orthorhombic Zn<sub>2</sub>AgCl<sub>5</sub> (Cmcm, no. 63) | r2SCAN+rVV10 | field gradient Vzz (Ag): 9.47 ×10²¹ V/m² | field gradient's asymmetry (Ag): 0.93 | field gradient Vzz (Zn): 5.22 ×10²¹ V/m² | field gradient's asymmetry (Zn): 0.80 | quadrupole coupling size (Zn): 15.4 MHz | highest NQR line (Zn): 4.21 MHz
monoclinic Zn<sub>2</sub>Cu<sub>3</sub>Ni (C2/m, no. 12) | DFT (r2SCAN) | absorption of a small sphere in water (400 to 700 nm): 22 μm²/μm³ | absorption of a small sphere in water (700 to 1350 nm): 2.9 μm²/μm³
monoclinic LiPSeS<sub>2</sub> (C2/m, no. 12) | DFT (r2SCAN) | field gradient Vzz (Se): -48.9 ×10²¹ V/m² | field gradient's asymmetry (Se): 0.50
orthorhombic Ba<sub>5</sub>P<sub>9</sub> (Fdd2, no. 43) | r2SCAN+rVV10 | resistivity times mean free path along worst axis: 230 ×10⁻¹⁶ Ω m²
tetragonal Ga<sub>4</sub>Nb<sub>2</sub>Zr (I4/mmm, no. 139) | DFT (r2SCAN) | absorption of a small sphere in water (400 to 700 nm): 12 μm²/μm³ | absorption of a small sphere in water (700 to 1350 nm): 4.7 μm²/μm³
rhombohedral Ga<sub>3</sub>Pd<sub>4</sub>Si (R3, no. 146) | DFT (r2SCAN) | shear modulus: 61.4 GPa | Young's modulus: 162 GPa | Poisson ratio: 0.32 | density: 9.46 g/cm³ | hydrostatic bulk modulus: 146 GPa | universal anisotropy index: 0.05
orthorhombic PtPdSr<sub>6</sub> (Amm2, no. 38) | r2SCAN+rVV10 | states at the Fermi level: 0.44 per eV per atom
Hf3ZrRh2 (P4mm) | DFT (r2SCAN) | absorption of a small sphere in water (400 to 700 nm): 13 μm²/μm³ | absorption of a small sphere in water (700 to 1350 nm): 5.6 μm²/μm³
monoclinic Mn<sub>2</sub>Na<sub>3</sub>SbO<sub>6</sub> (C2/m, no. 12) | r2SCAN+U | electrons per atom (filled shells, O 2p): 5.2 | band centre from the valence band top (filled shells, O 2p): -3.47 eV
hexagonal ZnCaGe (P6<sub>3</sub>/mmc, no. 194) | DFT (r2SCAN) | electrons per atom (filled shells, Zn 3d): 10 | band centre from the Fermi level (filled shells, Zn 3d): -7.58 eV | electrons per atom (filled shells, Ge 4s): 1.7 | band centre from the Fermi level (filled shells, Ge 4s): -8.53 eV | electrons per atom (filled shells, Ge 4p): 4.3 | band centre from the Fermi level (filled shells, Ge 4p): -2.20 eV
trigonal Tl<sub>4</sub>Rb<sub>2</sub>O<sub>7</sub> (P-31m, no. 162) | DFT (r2SCAN) | distance to the next valence band: 0.00 eV
ε-VO<sub>5</sub>P (Cc, no. 9) | DFT (r2SCAN) | calculated least direct gap: 2.06 eV
tetragonal Ti<sub>2</sub>SiAsTe<sub>2</sub> (P-4m2, no. 115) | r2SCAN+rVV10 | calculated band gap with spin-orbit coupling: 0.00 eV
monoclinic UAuTlTe<sub>3</sub> (P2<sub>1</sub>/m, no. 11) | r2SCAN+rVV10 | nearest neighbours (Au–Te): 2.79 Å | nearest neighbours (U–Te): 3.02 Å | nearest neighbours (Tl–Te): 3.45 Å
monoclinic BiTl<sub>2</sub>SbTe<sub>4</sub> (P2/m, no. 10) | r2SCAN+rVV10 shifted to the HSE06 gap | calculated onset above band gap: 0.44 eV | onset of direct absorption at 10 per μm: 1.33 eV | direct absorption at 589 nm: 110 per μm | efficiency of an ideal solar cell 0.5 μm thick by direct absorption: 10.4 %
tetragonal Al<sub>5</sub>CuIr<sub>4</sub> (P4/mmm, no. 123) | DFT (r2SCAN) | unscreened plasma energy of free electrons: 4.00 eV | least unscreened plasma energy over polarisations: 3.95 eV | lowest plasmon: 22.94 eV | plasmonic quality −ε1/ε2 at 633 nm: 0.15 | sunlight absorbed by an opaque piece: 45 % | daylight through a 10 nm film: 28 %